- cubic In$_2$O$_3$, Cu$_\text{In}$, lowest-energy configuration for each charge state: DD-r²SCAN (remark: the spin is unsure; the supercell may bias an open shell's anisotropy; not checked against measurements) lowest principal value of the defect elastic dipole, q = +1, Fermi energy at the valence-band maximum (expansion positive) -9.0 eV, elastic dipole tensor, middle principal component, q = +1, E$_F$ at VBM, positive if the defect expands the lattice -8.0 eV, P$_1$ in the +1 charge state for E$_F$ = E$_v$ (elastic dipole principal values ordered P$_1$ ≥ P$_2$ ≥ P$_3$, positive for dilatation of the crystal) -5.6 eV
- Gd-doped wurtzite Al$_{0.75}$Sc$_{0.25}$N with Gd on 4.17% of cation sites, fully relaxed Al$_{34}$Sc$_{12}$Gd$_2$N$_{48}$ supercell, one special quasi-random structure: HSE06 static dielectric constant perpendicular to c at fixed strain 9.28, low-frequency dielectric constant for E ∥ c, clamped cell 12.39